Computed values

| crystal | symmetry | functional | remark | formation energy [eV/atom] |
|---|---|---|---|---|
| LuPb₂NbO₆ | P4/mmm, no. 123 | DFT (PBEsol) | - | -2.3 |
| FeNi2Sn7 | Fmm2 | DFT (PBE) | - | 0.0 |
| epsilon1-Cu3Ge | Pmmn | r2SCAN+D3(BJ) | doubtful: it includes the strain energy of another functional's geometry | 0.0 |
| TaNb6P7 | R-3m | AM05 | doubtful: it includes the strain energy of another functional's geometry | -0.6 |